Simulation summary

| Crystal | Case | Functional | Remark | Result |
|---|---|---|---|---|
| V_O near the Al2O3/GaAs(001) interface (As-terminated GaAs) | 4.0 Å into the amorphous Al2O3 from interface 1, the upper As-terminated (001) face of GaAs against Al2O3, at a site bonded to 3 Al | HSE06 hybrid DFT | one site in one model | net spin moment (charge state +2) 0.00 μB; shortest distance across the vacancy, Al-Al (charge state +2) 3.34 Å |
| P42/nmc tetragonal HfO2, Y on 12.5% of cation sites, compensating O vacancies on 3.12% of O sites | clamped to the polar phase's (111) plane at +2% biaxial strain, in its own lowest orientation, one quasi-random Hf28Y4O62 cell | r2SCAN+rVV10 | this method missed its lab check; the tetragonal cell is distorted, and is tetragonal only on average | energy relative to the polar Pca21 film -11.4 meV per formula unit |